First-principles data

## Ni solute at the fcc Rh Σ3 (112)[1-10] STGB, replacing Rh, 5.65 solute atoms per nm²
r2SCAN + Landauer transport results
remark: this method missed its lab check on pure metals' clean boundaries; the functionals differ widely on the added resistance; what a magnetic solute adds depends strongly on the functional; the functionals differ on the solute's moment; may not be converged
specific resistance for spin-up electrons: 0.830 fΩ m²
spin-down specific resistance: 0.798 fΩ m²

## H elimination from adsorbed cyclo[CH2CH2CH2CH2CHCH] to cyclo[CH2CH2CH2CHCHCH]* and H* on the tetragonal MoSi2(110) surface terminated by both Mo and Si
r2SCAN+rVV10//rev-vdW-DF2 results
remark: not checked against measurements
reaction energy E_rxn, non-interacting separate adsorbates: 0.49 eV

## amorphous InZnO_x (In/Zn = 5/1), In atom (bonded to 5 O; 2.87 Å from the defect) at interstitial H (charge +1; as a hydroxyl; nearest metals In at 2.6 Å, In at 2.7 Å, In at 2.8 Å, In at 2.9 Å and In at 3.0 Å)
LAK on r2SCAN geometries results
remark: such values missed their lab check, which had only other elements; a learned potential made the glass
¹¹⁵In quadrupole coupling C_Q (eQV_zz/h): -242 MHz

## low-cristobalite SiO2 (101) facet terminated by single silanols at 4.9/nm², O atom (in CH5O3Si; bonded to H and O; accepting an H bond from O, donating an H bond to O) of the adsorbed product of the step O-SiH2Me* + O3 → O-SiHMe(OOOH)* (earlier: SiH3Me binds at O-H and loses H as H2), adsorption density 0.61 nm⁻²
r2SCAN+rVV10 results
remark: the product may have lower forms
interatomic distance between bonded O and H atoms: 0.98 Å
bonded O–O distance: 1.42 Å
hydrogen-bond distance to the H of the donor O–H group: 1.87 Å
H···O hydrogen-bond length (as donor): 1.85 Å
vertical distance above the highest heavy atom of the adsorbate-free surface: 1.4 Å